Simulation summary

Task: estimate the hybrid DFT (HSE06) result for monoclinic cadmium tantalum nitride (Cd2TaN3) (space group C2/m) (+2.4% axial strain in the [100] direction).
Answer: longest N bond length in the first coordination shell 2.505 angstrom and average transverse strain -0.684 %

Task: estimate the r2SCAN-L result for cubic beryllium cadmium mercury telluride (Be6CdHgTe8) (space group F-43m).
Answer: 50th-percentile optical transition energy 4.939 eV

Task: estimate the DFT (r2SCAN) result for Sc4Pt3Zn (space group P4/mmm) (+1.6% biaxial strain in the (001) plane) (remark: doubtful).
Answer: strain energy per atom 5.759 meV/atom

Task: estimate the DFT-PBEsol result for orthorhombic Mo-Rh compound MoRh5 (space group Cmmm).
Answer: θD^el 510.9 K